Formula & Symmetry & Case & Theory & Remark & Result \\
\hline
pristine monoclinic ZrO$_2$(-111) & - & recoil ejection of O from the surface, PKA: outermost O, 2 O-Zr bonds to the surface, polar angle 25° from the outward normal, random unblocked azimuth, 1.33 nm² cell, 0 K & r2SCAN molecular dynamics & not checked against measurements & estimated final outward KE of ejected O following a recoil of 13.18 eV 0.15 eV; estimated final outward KE of ejected O following a recoil of 13.91 eV 0.73 eV; estimated final outward KE of ejected O following a recoil of 14.89 eV 1.55 eV \\
V_O+2H near the interface of a-HfO$_2$ on a-SiO$_2$ (model 2) & - & d$_{int}$ = 0.3 Å (in a-HfO$_2$, from interface #1) & HISS & one site in one model; a metastable level in HSE06; the passivant doesn't stay bonded at the defect; includes a wider rearrangement of the stack; an unsure charge correction; the same calculation in HSE06 missed its lab check & +4/+3 CTL referenced to the VBM of amorphous HfO$_2$ 4.96 eV \\
beta-Ga2O3 & C2/m & Fe on Ga's site next to Ge on Ga's site, charge +1, spin 5/2, on the Ga site with 4 O at a mean 1.84 Å and the Ga site with 6 O at a mean 2.00 Å, about C1 symmetry, nucleus: O with 3 Ga at 1.87 to 2.09 Å and 1 Fe at 2.05 Å, 2.05 Å from the atom with the most spin & r2SCAN on HSE06 geometries & in a test radical the isotropic part was over 25% off the all-electron value & ¹⁷O hyperfine coupling (A$_{xx}$ + A$_{yy}$ + A$_{zz}$)/3 -11.4 MHz; ¹⁷O anisotropic hfi parameter (A∥ − a)/2 -3.01 MHz \\
Si(100)-(2×1) with two H atoms per dimer, one at each end & - & O atom (in C5H7CuO2; bonded to C and Cu; one of 2 alike) of the adsorbed product of the step Si-H* + Cu(acac)2 → Si-Cu(acac)* + Hacac, at a coverage of 0.85/nm² & r2SCAN ΔSCF on r2SCAN+rVV10 geometries & not checked against measurements; the product may have lower forms & O 1s core-level shift with respect to O bound to 2 H atoms in gaseous H$_2$O -4.13 eV; O 1s CLS in the initial-state approximation, relative to O bonded to 2 H in an isolated H$_2$O molecule 0.15 eV; final-state contribution to the O 1s core-level shift relative to O bonded to 2 H in gas-phase H$_2$O -4.28 eV \\
layered hexagonal phase of AlN containing calcium at 16.7% and zirconium at 16.7% of the cation sites, constrained to stay flat & - & on a wurtzite-phase (0001) template at -1% epitaxial strain, single quasirandom Al$_{32}$Ca$_8$Zr$_8$N$_{48}$ supercell & r2SCAN & not checked against measurements & ΔE vs. wurtzite film 371.6 meV per formula unit \\
MgO & Fm-3m & interstitial Zn, neutral, 1e20 defects/cm³ & r2SCAN + T-matrix and Boltzmann transport & this method missed its lab check & relative decrease in lattice thermal conductivity κ$_L$ at room temperature 45 %; added lattice thermal resistivity Δ(1/κ$_L$) at room temperature 15 m K/kW \\
the reaction Ir(hfac)* + H* → Ir* + Hhfac* on Ir(100) & - & Hhfac: hexafluoroacetylacetone (enol), hfac: hexafluoroacetylacetonate & optB88-vdW//rev-vdW-DF2 & this method puts whole depositions too far uphill & reaction energy at infinite separation of the adsorbed species -0.05 eV \\
a free-standing (111) film of 5 cation layers cut from non-polar orthorhombic (Pbcn) HfO2 & - & indexed on a 4.9 × 5.7 × 5.2 Å cell, with 1 HF taken up on each face per 48 Å² cell & r2SCAN+rVV10 & not checked against measurements; the bare film is only metastable; it may have no barrier to the lower form; only metastable & adsorption energy per HF relative to the bare film (negative if favorable) -2.724 eV \\
(2×2)-O/Ru(0001), 0.25 ML in hcp hollow sites & - & band of the symmetric Ti-O stretch of O bonded to three Ru and Ti (mixed with the Ru-O stretch of O bonded to three Ru and Ti; one mode per cell) at the reacting site after the step Ti(NMe2)4 → Ti(NMe2)3* + NMe2*, 1.0 nm² surface cell & r2SCAN+rVV10 & the product may have lower forms & mean bond length ⟨r⟩ of the stretching bonds 1.988 Å; Cartesian IFC between the bonded atoms in the bond direction 6.5 eV/Å²; fraction of the band's vibrational character from the assigned motion 50 % \\
α-Al$_2$O$_3$ & R-3c & Mg$_{\mathrm{Al}}$–Hf$_{\mathrm{Al}}$ complex, charge +1, spin 1/2, about C1 symmetry, nucleus: Al with 6 O at 1.85 to 1.95 Å, 3.28 Å from the atom with the most spin & HSE06 & the isotropic part lacks core polarization & principal ²⁷Al hyperfine coupling of smallest magnitude -7.79 MHz; intermediate-magnitude principal component of A(²⁷Al) -9.47 MHz; largest-magnitude principal component of A(²⁷Al) -9.96 MHz \\
amorphous In-Zn oxide (In:Zn = 1:5) & - & In atom (bonded to 5 O; 3.81 Å from the defect) at an O vacancy with one H 2.2 Å away (charge -1; as H on metal; the missing O was bonded to 4 Zn; the metals nearest to the vacant site are Zn at 1.6 Å, Zn at 1.6 Å, Zn at 1.9 Å, Zn at 2.3 Å and Zn at 3.4 Å) & r2SCAN & not checked against measurements; a learned potential made the glass; it may ionize in a larger cell; metals trap two of the electrons, and in HSE06 such forms are almost never as stable as charge +1; without the cell's charged background, about 0.2 eV higher per unit of positive charge; with the core hole its sign may differ & In 1s BE shift (initial state only) vs. mean In BE of the defect-free film 0.02 eV; defect-induced initial-state shift in the In 1s binding energy of the same atom -0.01 eV \\
GeAsSe & Pnna & Au$_{\mathrm{i}}$ center & HSE06 & this charge state isn't settled & shortest Au–Se separation, defect charge -2 2.41 Å \\
InGaZnO$_4$ (amorphous) & - & O atom (bonded to 2 In and 2 Ga; 3.56 Å from the defect) at an O vacancy holding one H (charge -1; as H on metal; the missing O was bonded to 3 In and 1 Zn; nearest metals In at 2.1 Å, In at 2.1 Å, In at 2.4 Å, Zn at 2.4 Å and Zn at 3.0 Å) & r2SCAN & not checked against measurements; a learned potential made the glass; it may ionize in a larger cell; metals trap two of the electrons, and in HSE06 such forms are almost never as stable as charge +1; without the cell's charged background, about 0.2 eV higher per unit of positive charge; with the core hole its sign may differ & O 1s BE shift (initial state only) vs. mean O BE of the defect-free film 0.03 eV; defect-induced initial-state shift in the O 1s binding energy of the same atom -0.09 eV \\
Ga and Gd co-doped wurtzite AlN (4.17% and 4.17% of cation sites, respectively) & - & zero stress, one Al$_{44}$Ga$_2$Gd$_2$N$_{48}$ special quasirandom structure (SQS) & PBEsol & the same calculation in r2SCAN+rVV10 missed its lab check & kt2 (electromechanical coupling) 7.5 % \\
α-cristobalite SiO$_2$(101) surface with 4.9 single silanol groups per nm² & - & band of the antisymmetric deformation of CH3 bonded to N (11 modes per cell) at the reacting site after the step Mg-O-H* + Hf(NMe2)4 → Mg-O-Hf(NMe2)3* + HNMe2 (earlier: MgCp2 binds at O-H and loses Cp as CpH, then H2O replaces the grafted group's Cp with OH, releasing CpH), 1.6 nm² surface cell & r2SCAN+rVV10 & not checked against measurements; the product may have lower forms & IR intensity per cell from the dynamic dipole normal to the surface 27 km/mol \\
reaction AlH(N(CH3)3)* → AlH* + N(CH3)3* on Al-terminated D023-ZrAl3(110) & - & - & rev-vdW-DF2 & this method missed its lab check & activation barrier relative to the adsorbed reactant 0.65 eV \\
polar orthorhombic (Pca21) HfO2 with Al on 12.5% of the cation sites and Mo on 6.25% of the cation sites & - & stress-free, one quasi-random Hf26Al4Mo2O64 cell, uniform polarization reversal through the tetragonal structure & r2SCAN+rVV10 & the tetragonal structure is distorted & average displacement of the anions with respect to the cations 0.419 Å; average effective charge carried by an anion during switching -1.90 e \\
amorphous In-Ga-Zn oxide (In:Ga:Zn = 2:1:1) & - & O atom (bonded to 3 In and 1 Ga; 3.41 Å from the defect) at interstitial H (charge -1; as H on metal; nearest metals In at 1.8 Å, In at 1.9 Å, Zn at 2.7 Å, Zn at 3.0 Å and In at 3.2 Å) & LAK on r2SCAN geometries & such values missed their lab check; a learned potential made the glass; usually not the lowest form at this charge & ¹⁷O quadrupole coupling constant (C_Q) 1.81 MHz \\
gaseous GeF2Br & - & name: bromodifluorogermyl radical & binary-encounter-Bethe (BEB) theory on G0W0 levels//ωB97X-D3(BJ) & not checked against measurements & incident electron energy at maximum ionization cross section 81 eV \\
Ge$_4$SeS$_3$ & P-1 & Cr$_{\mathrm{i}}$ center, chemically ordered alloy & r2SCAN+rVV10 with HSE06 band edges & a lower state may be missing; unreliable, as a larger cell changes the relaxation energy greatly & Franck–Condon shift for hole capture at charge 0 0.15 eV; mean phonon energy ħω for hole capture at q = 0 22 meV \\
hexagonal La2O3 & P-3m1 & Au on La's site & HSE06 & the carriers may be the host's own; a charge may not be stable & E$_{ZPL}$ (electron capture, initial charge +3) 4.44 eV; Franck–Condon relaxation energy on electron trapping by the +3 charge state 1.31 eV; average phonon energy for electron capture in charge state +3 92 meV; lower limit of the Huang-Rhys parameter for electron capture at q = +3 14.3; classical electron capture barrier for charge state +3 1.87 eV; peak photon energy emitted if electron capture by the +3 charge state is radiative 3.13 eV \\
tetragonal perovskite BaTiO$_3$ & - & C$_{\mathrm{Ba}}$ center & HSE06 & the perfect host is probably unstable at 0 K; the host's gap is unsure & E$_{CBM}$ - E(0/2+) 0.00 eV \\
SiH$_2$Cl adsorbed on the CH$_3$O-precovered Si-terminated NbSi$_2$(10-12) surface (7.8 CH$_3$O/nm²) & - & supercell area of 1.53 nm² & optB88-vdW//rev-vdW-DF2 & the same calculation in rev-vdW-DF2 missed its lab check on clean surfaces; the surface itself rearranges & formation energy relative to SiH$_4$(g), HCl(g) and H$_2$(g) -0.76 eV; adsorption energy difference from the bare surface (positive if weaker) 0.84 eV \\
amorphous Ga-Zn oxide (Ga:Zn = 1:5) & - & Zn atom (neighbours O at 1.89, 2.00, 2.01 and 2.14 Å; nearest metal Ga at 2.97 Å; 2.6 Å from the defect) at interstitial H (charge +1; as a hydroxyl; nearest metals Zn at 2.6 Å, Zn at 2.6 Å, Zn at 2.7 Å, Zn at 3.1 Å and Ga at 3.4 Å) & LAK ΔSCF on r2SCAN geometries & not checked against measurements; a learned potential made the glass; includes a lasting rearrangement of the glass; without the cell's charged background, about 0.2 eV higher per unit of positive charge & Zn 2p core-level binding energy shift relative to the Zn average in the defect-free film 0.40 eV \\